DFT results

PBE+D3(BJ) run on ScBi2SbTe6 in Cm, sheet, 1 layer finished: nearest-neighbor distance averaged over all atoms = 2.968 Å, z_max − z_min of the atomic positions = 7.417 Å, a-axis lattice constant = 4.243 Å, b-axis lattice constant = 7.418 Å
PBE+D3(BJ) run on tetradymite-type Sb2SeTe2 in No. 166, ultrathin sheet, layer count 3 finished: nearest-neighbor distance averaged over all atoms = 2.985 Å, z_max − z_min of the atomic positions = 26.65 Å, mean interlayer spacing ⟨d⟩ = 9.804 Å
GGA-PBEsol run on rock-salt TbSe in Fm-3m, (110) surface, 4.1 Å film finished: nearest-neighbor distance averaged over all atoms = 2.768 Å, slab thickness between the outermost nuclei = 2.384 Å, minimum atomic pair distance r_min = 2.768 Å
GGA-PBE run on cuprostibite (Cu2Sb), (100)-oriented surface, 8.1 Å thick layer finished: nearest-neighbor distance averaged over all atoms = 2.563 Å, slab thickness between the outermost nuclei = 6.225 Å, minimum atomic pair distance r_min = 2.502 Å
GGA-PBE run on CrB, (001)-oriented slab, ~7 Å thick, outermost Cr replaced by Fe finished: nearest-neighbor distance averaged over all atoms = 1.941 Å, z_max − z_min of the atomic positions = 5.796 Å, distance from a substituted site to the nearest host atom in the film = 2.051 Å
GGA-PBEsol run on hexagonal LaCl3, (0001)-oriented surface, 6.5 Å thick layer finished: nearest-neighbor distance averaged over all atoms = 2.774 Å, slab thickness between the outermost nuclei = 4.583 Å, minimum atomic pair distance r_min = 2.723 Å
GGA-PBE run on orthorhombic PtF4 in No. 43, (010)-oriented surface, 9.6 Å thick layer finished: nearest-neighbor distance averaged over all atoms = 1.902 Å, slab thickness between the outermost nuclei = 10.09 Å, minimum atomic pair distance r_min = 1.860 Å
GGA-PBEsol run on tetragonal ZrAl3, (100)-oriented surface, 4.0 Å thick layer finished: nearest-neighbor distance averaged over all atoms = 2.719 Å, slab thickness between the outermost nuclei = 2.979 Å, minimum atomic pair distance r_min = 2.597 Å